Computed values

Calculations on the (100) facet of tetragonal Ir₄Ni (I4/m, No. 87) (11.9 Å thin film) with vdW-DF-cx yield a density of states within about 0.2 eV of the Fermi level of 1.286 states/eV per atom.
With DFT-LDA, we obtain for the (101) facet of tetragonal Zr₄CuAs (P4/mcc, No. 124) (8.3 Å thin film) a density of states within about 0.2 eV of the Fermi level of 1.110 states/eV per atom.
With r²SCAN+SOC, we obtain for the (101) facet of tetragonal Hf₂PdH₂ (I4/mmm, No. 139) (12.2 Å thin film) a density of states within about 0.2 eV of the Fermi level of 0.560 states/eV per atom.
Calculations on the (112̄0) facet of trigonal MoCo₃Si₅ (P3m1, No. 156) (7.5 Å thin film) with HISS yield a density of states within about 0.2 eV of the Fermi level of 0.249 states/eV per atom.
With WC, we obtain for tetragonal Ru₂NiAl₃ (P4/mmm, No. 123) a density of states within about 0.2 eV of the Fermi level of 0.587 states/eV per atom.
With HSE06 hybrid DFT, we obtain for MnFe2PdNi2 (P4/mmm) a density of states within about 0.2 eV of the Fermi level of 0.276 states/eV per atom, a spin polarisation near the Fermi level of -25.45 % and a largest spin moment on one atom of 3.970 μB.
With HSE06 hybrid DFT, we obtain for a (110) slab of ScAu (~14 Å thick, outermost Sc replaced by Mn) a density of states within about 0.2 eV of the Fermi level of 0.373 states/eV per atom, a spin polarisation near the Fermi level of -0.08 % and a largest spin moment on one atom of 4.663 μB.
With optB86b-vdW, we obtain for a (100) slab of Pt₄In (approx. thickness: 9 Å, orientation: {310} (parent cubic basis), substitution: Ir for outermost Pt) a density of states within about 0.2 eV of the Fermi level of 1.316 states/eV per atom.
Calculations on TiCoNi4Al4 (Cm) with vdW-DF2 yield a density of states within about 0.2 eV of the Fermi level of 0.481 states/eV per atom.
With DFT (PBEsol), we obtain for a (100) slab of Ba₂As (~10 Å thick, outermost Ba replaced by La) a density of states within about 0.2 eV of the Fermi level of 0.553 states/eV per atom.
With TM, we obtain for Rh2Pt (P-3m1) a density of states within about 0.2 eV of the Fermi level of 1.565 states/eV per atom and a mean Fermi velocity of 4.167 10⁵ m/s.
With HSE12s, we obtain for the (11-20) surface of PdNiIn3 (P-3m1) (6.7 Å film) (remark: doubtful) a density of states within about 0.2 eV of the Fermi level of 0.393 states/eV per atom.
With r2SCAN meta-GGA, we obtain for the (101̄1) facet of rhombohedral Ni₂AuSn₄ (R3̄m, No. 166) (3.6 Å thin film) (remark: doubtful) a density of states within about 0.2 eV of the Fermi level of 0.752 states/eV per atom.
With PBEsol+SOC, we obtain for the (110) facet of cubic MnRh₂Ga (Fm3̄m, No. 225) (4.2 Å thin film) (remark: doubtful) a density of states within about 0.2 eV of the Fermi level of 0.957 states/eV per atom.
Calculations on the (110) facet of cubic RuFeAl₂ (Fm3̄m, No. 225) (8.3 Å thin film) with DFT (PBEsol) yield a density of states within about 0.2 eV of the Fermi level of 1.050 states/eV per atom, a spin polarisation near the Fermi level of -52.51 % and a largest spin moment on one atom of 2.315 μB.
With DFT-LDA, we obtain for tetragonal BaMg₂Si₂ (I4/mmm, No. 139) a density of states within about 0.2 eV of the Fermi level of 0.306 states/eV per atom.